Q: What does PET-OMAD-S (machine-learned potential) give for ordered Al₁.₅InGa₀.₅NAs₂ (Cm, #8)?
A: The E_form is -0.18 eV/atom.

Q: What does r2SCAN give for a Zr atom occupying a Sc lattice site (6-fold site) in Sc₂CoSiGe (C2/m, #12) (1 in 12)?
A: The electronic density of states near the Fermi level (within about 0.4 eV) is 0.596 states/eV per atom.

Task: estimate the v2-sregTM result for a (110)-oriented surface of IrNiSi (F-43m, #216) (11.5 Å film).
Answer: E_vac − EF 5.04 eV

Task: estimate the PBEsol result for O substituting for F (2-fold site) in CaAg5F8 (I-4) (1 in 16).
Answer: electronic density of states near the Fermi level (within about 0.4 eV) 0.378 states/eV per atom